formula & symmetry & expt. & theory & ΔEf [eV/atom] \\
\hline
tetragonal Pb2S4Th & I-42d & - & r2SCAN+rVV10 & -1.32 \\
orthorhombic CoSe4Ta3Zr & Pbam & - & r2SCAN meta-GGA & -0.83 \\
RbSrIrH6 & F-43m & - & r2SCAN meta-GGA & -0.60 \\
monoclinic GeInLiTe4 & Pc & - & r2SCAN+rVV10 & -0.41 \\
trigonal Al2Ge2Y & P-3m1 & - & DFT (PBE) & -0.42 \\
CaZrO3 & R3c & CaZrO3 (Pnma): formation enthalpy = -1766.9 kJ/mol (298 K) & DFT (PBEsol) & -3.37 \\
hexagonal Au3Mg & P6_3/mmc & - & r2SCAN meta-GGA & -0.40 \\
trigonal AuSb7Te & P3m1 & - & r2SCAN meta-GGA & 0.00 \\
tetragonal mercuric fluoride (HgF2) & P4/nmm & HgF2 (cubic, Fm-3m): formation enthalpy = -422.6 kJ/mol (298 K) & r2SCAN+D4 & -1.61 \\
hexagonal ZnZr7 & P-6m2 & - & DFT (PBEsol) & -0.01 \\
orthorhombic BeBrI & Pmm2 & - & rev-vdW-DF2 & -0.75 \\
UW4C4 & P4/m & - & r2SCAN meta-GGA & -0.17 \\